Computed values

With PBEsol, we obtain for neutral ruthenium on the platinum site in RuCo2PtAl4 in R-3m (relative to the pure elements, supercell of 32 atoms) (remark: doubtful) an energy of formation of 0.2 eV.